DFT results

Formula	Space group	Case	Theory	Remark	Result
amorphous Ga2O3	-	O atom (neighbours Ga at 1.80 Å (which has 4 O), Ga at 1.82 Å (4 O), Ga at 2.34 Å (4 O); 3.01 Å from the defect) at an O vacancy (charge 0; the missing O was bonded to 3 Ga; nearest metals Ga at 1.1 Å, Ga at 1.7 Å, Ga at 2.6 Å, Ga at 3.1 Å and Ga at 3.5 Å), broadened by 1 eV, energy scale aligned to the experimental peak of ZnO	r2SCAN with a full core hole	not checked against measurements; a learned potential made the glass	peak cross-section of the O K-edge absorption (1st of 3 peaks) 1.07 Mb; peak cross-section of the O K-edge absorption (2nd of 3 peaks) 0.74 Mb; peak cross-section of the O K-edge absorption (3rd of 3 peaks) 0.45 Mb
beta-Si3N4 (0001) with 6.0 OH and 6.0 NH groups per nm²	-	reaction OH* + BuSH → SBu* + H2O (BuSH = butanethiol), surface cell area 1.50 nm², p = 10 Pa	transition-state theory on rev-vdW-DF2//r2SCAN+rVV10	this method missed its lab check on sticking probabilities; the slab has a lower form	log10 of the net rate per site in s⁻¹, ignoring competing reactions (150 °C) -23.3; log10 of the net rate per site in s⁻¹, ignoring competing reactions (250 °C) -19.2; log10 of the net rate per site in s⁻¹, ignoring competing reactions (350 °C) -16.4; log10 of the net rate per site in s⁻¹, ignoring competing reactions (450 °C) -14.3
adsorbed Al atom on fcc-Al(311)	-	larger 132-site slab cell, bulk-terminated surface	DFT-r2SCAN	this method missed its lab check; no saddle was resolved above the path's highest minimum; the saddle point is unconfirmed	migration barrier (along [0-11]) 0.31 eV
Ti on Al's site in a stack of amorphous Al2O3 between Mo(110) electrodes	-	2.6 Å from the electrode's outer plane at interface 1, at a site bonded to 4 O, 8.9×10¹³ per cm²	LAK	one site in one model	number of Bader electrons that the electrode gains from the defect 0.42; Bader charge of the Ti atom 2.09 e
aluminum nitride	P63mc	interstitial Li atom at the (10-10) inversion domain boundary (IDB* structure), charge state +1	DFT-r2SCAN	-	Bader charge of Li (on the lowest site in the fault) 0.85 e; distance from Li to its nearest atom (on the lowest site in the fault) 2.031 Å; Bader charge of Li (far from the fault) 0.84 e; distance from Li to its nearest atom (far from the fault) 1.923 Å
amorphous InGaZnO4 surface with OH at an areal density of 6.9 nm⁻²	-	surface Ga atom (bonded to 5 O, and to Cl of the adsorbate; 1.8 Å below the adsorbate-free surface's top heavy atom) beside intact adsorbed MoO2Cl2, areal coverage of 0.86 per square nanometer	r2SCAN on r2SCAN+rVV10 geometries	one small patch, and a learned potential made the glass; the surface is metastable, as it has a lower form; partly dissociated, with a bond stretched by over 18%; at best metastable, as a reacted form is lower; a bond of the surface opens	Bader charge of Ga (ground state) 1.92 e; Bader charge of Ga (with the core hole, counting its charge) 2.29 e
titanium mononitride	Fm-3m	(112) surface plane, unreconstructed vicinal with (111) terraces ending in N, next-to-lowest-energy edge termination in PBEsol with chemical potentials halfway between their limits, least coordinated site 3-coordinate Ti, 1.3 N missing per repeat compared with bulk and terraces	DFT-PBEsol	not checked against measurements	surface energy (chemical potentials midway between the pure elements' limits) 3.17 J/m2
aqueous oxidation of the Si-Si bond of SiH2(OH)-SiH2PH2 (a cluster model of phosphorus-doped silicon) by peracetic acid	-	with 3 extra water molecules treated explicitly, 1 mol L⁻¹ etchant, oxidation via a multistep mechanism	ωB97M-V/C-PCM//B3LYP-D4	this method missed its lab check; the change with temperature is unreliable	log10 of the Eyring rate per bond in s⁻¹ (80 °C, 1 mol/L of etchant) -2.4
AlPdLi2	F-43m	-	r2SCAN+SOC	not checked against measurements	ballistic conductance per area (across the (001) plane) 0.931 ×10¹⁵ S/m²; ballistic conductance per area (across the (110) plane) 0.883 ×10¹⁵ S/m²; ballistic conductance per area (across the (111) plane) 0.903 ×10¹⁵ S/m²; ballistic conductance per area (mean over all planes) 0.904 ×10¹⁵ S/m²
gas-phase reaction TaCp(CO)4 → TaCp(CO)3 + CO	-	-	ωB97M-V//PBE0-D3(BJ)	not checked against measurements; a ground state's spin is unsure	reaction enthalpy at 298 K 178.3 kJ/mol
the transition state of the gas-phase protolysis TiF4 + HI → TiF3I + HF	-	singlet path	ωB97X-D3(BJ)	-	H-F distance (forming bond) 1.22 Å; H-F Mayer bond order (forming bond) 0.35
the reaction C2H4* → CH2CH* + H* on Si-terminated hexagonal MoSi2(10-11)	-	-	harmonic transition-state theory on rev-vdW-DF2	this method missed its lab check on barriers	log10 of the forward rate constant in s⁻¹ (200 °C) 6.2; log10 of the forward rate constant in s⁻¹ (300 °C) 7.3; log10 of the forward rate constant in s⁻¹ (400 °C) 8.1; log10 of the backward rate constant in s⁻¹ (300 °C, per site at unit coverages) 7.6; log10 of the reaction probability per collision from the gas (300 °C) 0.0
the gas-phase dissociation WBr4 → WBr3 + Br	-	-	CCSD(T)//ωB97X-D3(BJ)	not checked against measurements	bond dissociation energy at 0 K 3.19 eV
gas-phase dissociative electron attachment e⁻ + ZnMe(NSi2H6) → Zn(NSi2H6)⁻ + CH3	-	-	CCSD(T)//ωB97X-D3(BJ)	not checked against measurements	thermochemical threshold energy at 0 K 1.23 eV
tetragonal (P42/nmc) HfO2 with Al on 6.25% of the cation sites and Nb on 6.25% of the cation sites	-	clamped to the polar phase's (001) plane at -2% biaxial strain, in its own lowest orientation, one quasi-random Hf28Al2Nb2O64 cell	DFT-r2SCAN	not checked against measurements; the tetragonal cell is distorted, and is tetragonal only on average	theoretical band gap (counting any defect levels) 3.80 eV
Dy-doped m-Hf0.5Zr0.5O2 (P21/c), 12.5 cat% Dy, with 3.12% compensating O vacancies	-	fully relaxed, single Hf14Zr14Dy4O62 SQS	DFT (LDA)	not checked against measurements	shortest edge of the pseudocubic cell 5.118 Å; middle edge of the pseudocubic cell 5.173 Å; longest edge of the pseudocubic cell 5.263 Å